At the LDA level, neutral Te on the Se site in monoclinic TeSe2 in C2, no. 5 (supercell of 24 atoms, under tellurium-rich conditions) (remark: doubtful: it includes the strain energy of another functional's geometry) shows a formation energy of -0.04 eV. At the PBEsol level, the neutral Ni vacancy (site 4 of 4) in monoclinic MgZr3Ni8 in Cm, no. 8 (36-atom supercell, referenced to the pure elements) (remark: doubtful: it relaxed to a cell whose proportions differ from the given one's by over 8%) shows a formation energy of 2.40 eV. According to BEEF-vdW, the neutral Zn vacancy (site 1 of 2) in tetragonal Hf5CuZn4 in P4/mmm, no. 123 (40-atom supercell, referenced to the pure elements) (remark: doubtful: it includes the strain energy of another functional's geometry) has a formation energy of 1.66 eV. According to LDA, a neutral I-on-In antisite in K2NaInI4 in P2/m (32-atom cell, from the pure elements) (remark: doubtful: it includes the strain energy of another functional's geometry) has a formation energy of 0.50 eV. According to mBEEF, neutral As on the Ga site (site 1 of 2) in monoclinic In4Ga2PAs5 in Pm, no. 6 (24-atom supercell, referenced to the pure elements) (remark: doubtful: it includes the strain energy of another functional's geometry) has a formation energy of 1.99 eV. At the PET-OMAD-S (machine-learned potential) level, a neutral N interstitial in hexagonal Zr3Rh2AuAl3 in P-62m, no. 189 (27-atom supercell, referenced to the pure elements) shows a formation energy of -1.02 eV. According to rVV10, neutral Ta on the Mo site in hexagonal TiMo2TaS8 in P-6m2, no. 187 (36-atom supercell, referenced to the pure elements) has a formation energy of -0.58 eV. According to r2SCAN+rVV10, neutral Sn on the Fe site in cubic Fe3Sn7 in Im-3m, no. 229 (supercell of 40 atoms, under iron-rich conditions) has a formation energy of -0.33 eV. According to PBEsol, a neutral Al-on-Ru antisite (8-fold site) in Ru3PtAl4 in R-3m (32-atom cell, from the pure elements) has a formation energy of 0.70 eV. At the HSE06 level, a neutral Si vacancy (site 3 of 3) in SiO2 in P1 (48-atom cell, O-rich) (remark: doubtful: two programs disagree under PBEsol) shows a formation energy of 3.81 eV. At the HSE06 level, the neutral S vacancy (next to 1 Cd and 3 Mg) in triclinic Mg3Cd4S4Se3 in P1, no. 1 (28-atom supercell, referenced to the pure elements) shows a formation energy of 3.88 eV. At the PBEsol level, the neutral Cu vacancy (next to 1 Ca, 12 Cu and 1 Si) in triclinic CaCu11Si in P-1, no. 2 (26-atom supercell, referenced to the pure elements) shows a formation energy of 1.04 eV.